First-principles data

| Formula | System | Theory | Remark | Result |
|---|---|---|---|---|
| otherwise bare InAs(110) | reaction H2(g) + Cl* → H* + HCl(g) (exchange with a surface group; the molecule's H atom bonds to the surface group's Cl atom, and the rest of the molecule stays on the surface) at a surface In atom, a neighbouring As bears H, 1.57 nm² cell | r2SCAN+rVV10 | not checked against measurements; a lower path may exist | Ea (relative to the adsorbed state) 1.68 eV; TS energy vs. separated reactants 1.57 eV; reverse barrier height with respect to the products in their adsorbed state 0.52 eV |
| adsorbate-free TiN(100) | reaction GaEt3 → GaEt2* + Et* (dissociative adsorption), 1.16 nm² cell | RPBE//r2SCAN+rVV10 | r2SCAN+rVV10 missed its lab check on barriers; a structure isn't fully relaxed; its electronic state is in doubt | Ea (relative to the adsorbed state) 0.77 eV; TS energy vs. separated reactants 1.22 eV; activation energy for the back reaction 0.01 eV; overall activation energy, largest rise from any state to a later one 1.22 eV |
| α-Al2O3(0001), hydroxylated, 15.3 bridging OH groups/nm² | reaction O-H* + Cu(hfac)2 → O-Cu(hfac)* + Hhfac (first ligand exchange), 1.37 nm² cell | ωB97M-V//r2SCAN+rVV10 | r2SCAN+rVV10 missed its lab check on barriers; crowded by its periodic images | Ea (relative to the adsorbed state) 1.28 eV; TS energy vs. separated reactants -0.85 eV; reverse barrier height with respect to the products in their adsorbed state 0.10 eV |
| amorphous SiO2 film surface carrying 4.1 fluorine atoms per nm² | ligand transfer F* + Si(CH3)3(NMe2) → NMe2* + SiF(CH3)3, which hands NMe2 to a top Si atom (originally bonded to 3 O and 1 F), 1.45 nm² cell | ωB97M-V//r2SCAN+rVV10 | r2SCAN+rVV10 missed its lab check on barriers; a higher saddle may lie on the way; one patch of a glass that a learned potential made; the surface is metastable, as it has a lower form | activation energy Ea, referenced to the adsorbed state 1.08 eV; ETS relative to the separated reactants 0.50 eV; energy barrier of the back reaction from the adsorbed products 1.11 eV; overall energy barrier, desorption included (largest energy rise from any state to any later state) 1.08 eV |
| β-Si3N4(0001) (OH: 6.0 nm⁻², NH: 6.0 nm⁻²) | etch step (*N)2(*NH)SiF + HF(g) + NH3(g) → (*N)(*NH)SiF2 + *NH + NH3(g) (HF breaking the Si-N back bond (to *N), with NH3 as the proton's relay), 1.50 nm² cell | rev-vdW-DF2//r2SCAN+rVV10 | r2SCAN+rVV10 missed its lab check on barriers; a proton is already shared or passed in the adsorbed state; the surface is metastable, as it has a lower form | forward barrier from the adsorbed state 1.12 eV |
| otherwise H-saturated Ge(110) | reaction I* + H* → HI(g) (recombinative desorption) at two bonded surface atoms (Ge-I and Ge-H), 1.36 nm² cell | RPBE//r2SCAN+rVV10 | r2SCAN+rVV10 missed its lab check on barriers | ΔE‡ 1.68 eV; reverse barrier height with respect to the products in their adsorbed state 0.04 eV; overall activation energy, largest rise from any state to a later one, with desorption included 1.68 eV |
| hydroxylated β-Ga2O3(010) with 5.8 terminal and 5.8 bridging OH per nm² | etch step *Ga + *OH + HBr(g) → *Ga-Br + H2O(g) (HBr turning OH into H2O), 1.37 nm² cell | rev-vdW-DF2//r2SCAN+rVV10 | not checked against measurements; a barrierless path may exist; a higher saddle may lie on the way; the saddle covers only a later part of the step | kinetic barrier from the starting point of the reaction pathway 0.20 eV; ETS (relative to separated reactants) -0.77 eV |
| I-Si(100) surface (2×1, 1 I on each dimer atom) | etch step (*Si)2(*SiI)SiI + HF(g) → (*Si)2(*SiI)SiF + HI(g) (HF replacing I), 1.18 nm² cell | HSE06-D3(BJ)//r2SCAN+rVV10 with a ωB97M-V cluster correction | r2SCAN+rVV10 missed its lab check on barriers; includes the strain of a crowded layer | forward barrier from the adsorbed state 1.41 eV; ETS (relative to separated reactants) 1.22 eV; energy barrier for the back reaction from the adsorbed product complex 1.73 eV |
| hydroxylated anatase TiO2(001), with 4.7 terminal OH per nm² | reaction O-H* + O-TiBr3* → (O)2TiBr2* + HBr (later ligand exchange; following O-H* + TiBr4 → O-TiBr3* + HBr; the grafted Ti is bonded to one O and one OH of the surface), 1.28 nm² cell | r2SCAN+rVV10 | this method missed its lab check on barriers | ΔE‡ 0.50 eV; reverse barrier height with respect to the products in their adsorbed state 0.30 eV |
| otherwise clean InN(11-20) | reaction NH3(g) + CH3* → NH2* + CH4(g) (exchange with a surface group; the molecule's H atom bonds to the surface group's C atom, and the rest of the molecule stays on the surface) at a surface In atom, a neighbouring N bears H, 1.40 nm² cell | rev-vdW-DF2//r2SCAN+rVV10 | not checked against measurements | Ea (relative to the adsorbed state) 1.65 eV; TS energy vs. separated reactants 0.25 eV; reverse barrier height with respect to the products in their adsorbed state 0.55 eV |
| bare Co(0001) | reaction AlMe2(OiPr) → AlMe(OiPr)* + Me* (dissociative adsorption), 0.84 nm² cell | r2SCAN+rVV10 | this method missed its lab check on barriers; a higher saddle may lie on the way; the saddle covers only a later part of the step | reaction barrier referenced to the starting point of the path 0.00 eV; TS energy vs. separated reactants -2.01 eV |
| adsorbate-free GaN(10-10) | reaction NH3 → NH2* + H* (dissociative adsorption), 0.99 nm² cell | r2SCAN+rVV10 | this method missed its lab check on barriers | Ea (relative to the adsorbed state) 0.20 eV; TS energy vs. separated reactants -1.44 eV; activation energy for the back reaction 0.23 eV |
| otherwise H-covered Ge(001) with a (2×1) reconstruction | reaction SiH3CH3(g) → SiH3* + CH3* (dissociative adsorption; SiH3 goes to the Sn atom and CH3 to the Ge atom) at the two atoms of one dimer (bare Ge and bare Sn), 2.56 nm² cell | HSE06-D3(BJ)//r2SCAN+rVV10 | r2SCAN+rVV10 missed its lab check on barriers; the saddle covers only part of the step | Ea (relative to the adsorbed state) 1.48 eV; TS energy vs. separated reactants 0.85 eV |
| hydroxylated monoclinic HfO2(-111), with 2.3 terminal OH and 2.3 bridging OH per nm² | reaction OH* + H2O2 → OOH* + H2O (surface group's replacement), 1.31 nm² cell | r2SCAN+rVV10 | not checked against measurements; the barrier may be largely the molecule's release from another site; the reference surface relaxed to a lower form; the surface rearranged as it relaxed | forward barrier from the adsorbed state 0.30 eV; energy of the transition state with respect to the infinitely separated reactants -1.30 eV; back-reaction barrier from the surface-bound products 0.09 eV; overall activation energy (maximum energy increase from any state to any later state, including desorption) 1.34 eV |
| bare (111) surface of cubic bixbyite Y2O3 | etch step CH2F2(g) → CH2F (on 1 O and 1 Y) + F (on 3 Y) (CH2F2 breaking its C-F bond), 1.94 nm² cell | rev-vdW-DF2//r2SCAN+rVV10 | not checked against measurements | forward barrier from the adsorbed state 1.42 eV; ETS (relative to separated reactants) 0.65 eV; energy barrier for the reverse reaction 3.79 eV |
| (100)-oriented Si0.5Ge0.5 with a 2×1 surface whose dimer atoms each carry one H | etch step (*Ge)(*Si)(*SiH)GeF + HF(g) → (*Si)(*SiH)GeF2 + *GeH (HF breaking the Ge-Ge back bond), at the Ge that starts bonded to F at 1.77, Si at 2.40, Si at 2.47 and Ge at 2.44 Å, whose 2.44 Å bond breaks, 1.22 nm² cell | HSE06-D3(BJ)//r2SCAN+rVV10 with a ωB97M-V cluster correction | r2SCAN+rVV10 missed its lab check on barriers; one random arrangement of the alloy | forward barrier from the adsorbed state 1.99 eV; ETS (relative to separated reactants) 1.48 eV; energy barrier for the reverse reaction 1.30 eV |
| hydroxylated hexagonal La2O3(0001), with 10.0 OH per nm² | etch step HF(g) → F (on 1 La) + H (on 1 OH), with the surface's La-O parted (HF splitting its H-F bond, starting over La and O), 1.20 nm² cell | r2SCAN+rVV10 | not checked against measurements; no saddle was found; the barrier from the intact adsorbed state is unknown; the surface has many forms, and lower ones may exist; the surface is metastable, as it has a lower form | kinetic barrier from the starting point of the reaction pathway 0.00 eV |
| Ta(110) with 0.8 F/nm² on the terrace | etch step *TaF2 + *F → TaF3(g) (the Ta is an adatom, and takes F from the terrace), 1.23 nm² cell | RPBE//r2SCAN+rVV10 | not checked against measurements | kinetic barrier 0.87 eV; reverse barrier from an intermediate 0.42 eV |
| amorphous Ta2O5 with 4.7 OH per nm² | reaction O-Ti(NMe2)3* + H2O → O-Ti(NMe2)2(OH)* + HNMe2 (co-reactant's ligand exchange; following O-H* + Ti(NMe2)4 → O-Ti(NMe2)3* + HNMe2; the grafted Ti is bonded to two O and one OH of the surface), 1.27 nm² cell | HSE06-D3(BJ)//r2SCAN+rVV10 | r2SCAN+rVV10 missed its lab check on barriers; a barrierless path may exist; a higher saddle may lie on the way; a lower path may exist; one patch of a glass that a learned potential made; other bonds change too | Ea (relative to the adsorbed state) 0.40 eV; TS energy vs. separated reactants -0.43 eV; reverse barrier height with respect to the products in their adsorbed state 0.61 eV |
| H/diamond(110) | reaction CH3(g) + H* → CH4(g) (abstraction by a radical) at a surface C atom, 1.07 nm² cell | rev-vdW-DF2//r2SCAN+rVV10 | r2SCAN+rVV10 missed its lab check on barriers | Ea (relative to the adsorbed state) 0.25 eV; TS energy vs. separated reactants 0.11 eV; reverse barrier height with respect to the products in their adsorbed state 0.81 eV; overall activation energy, largest rise from any state to a later one, with desorption included 0.25 eV |
| CdF2 surface with (111) orientation | ligand transfer F* + SiHCl(CH3)2 → Cl* + SiHF(CH3)2, which hands Cl to a top Cd atom (originally bonded to 7 F), 1.50 nm² cell | rev-vdW-DF2//r2SCAN+rVV10 | r2SCAN+rVV10 missed its lab check on barriers | activation energy Ea, referenced to the adsorbed state 0.27 eV; ETS relative to the separated reactants -0.14 eV; energy barrier of the back reaction from the adsorbed products 1.26 eV |
| MgF2 surface with (110) orientation | ligand transfer F* + Ga(NMe2)3 → NMe2* + GaF(NMe2)2, which hands NMe2 to a top Mg atom (originally bonded to 5 F), 1.58 nm² cell | r2SCAN+rVV10 | this method missed its lab check on barriers; a higher saddle may lie on the way; a lower path may exist | activation energy Ea, referenced to the adsorbed state 1.90 eV; ETS relative to the separated reactants -0.39 eV; energy barrier of the back reaction from the adsorbed products 0.15 eV; overall energy barrier, desorption included (largest energy rise from any state to any later state) 4.05 eV |
| amorphous Nb2O5 | reaction Nb-O + H2S → Nb-SH + H-O of one molecule with one Nb-O bond, at the bond with the lowest transition state found | r2SCAN+rVV10 | barely checked against measurements; a learned potential made the glass; probably about 0.2 eV too low, to judge by coupled cluster on molecules; the search is unsure in glasses with a metal; the molecule may have easier ways to react; the attacked bond doesn't fully break; a higher saddle may lie on the way | energy barrier relative to the most stable pre-reaction complex at the bond 0.23 eV |
| (100) ScF3 at the fivefold site | ligand transfer F* + Si(CH3)3(NMe2) → NMe2* + SiF(CH3)3, which hands NMe2 to a top Sc atom (originally bonded to 5 F), 1.62 nm² cell | rev-vdW-DF2//r2SCAN+rVV10 | r2SCAN+rVV10 missed its lab check on barriers | activation energy Ea, referenced to the adsorbed state 1.84 eV; ETS relative to the separated reactants 0.44 eV; energy barrier of the back reaction from the adsorbed products 0.73 eV |